First-principles data

We ran BEEF-vdW on cadmium oxide [Fm-3m, cubic] and found that its density of states within about 0.4 eV of the Fermi level is 0.355 states/eV per atom and its highest zone-centre vibration of the computed cell is 390.0 cm⁻¹.